Computed values

Calculations on monoclinic H₂CdO₂ with PBE+D3(BJ) yield a shortest distance between cadmium and a neighbouring atom of 2.263 Å.